Calculated properties

Task: estimate the TM result for Se_Mo× in TiMoSe4 [No. 8] (supercell size: 36 atoms, reference: pure elements) (remark: doubtful: it includes the strain energy of another functional's geometry).
Answer: E_form 2.55 eV

Task: estimate the WC result for Si_Al× in LaAl2Si2 [No. 139] (supercell size: 45 atoms, reference: pure elements) (remark: doubtful: it includes the strain energy of another functional's geometry).
Answer: E_form 0.82 eV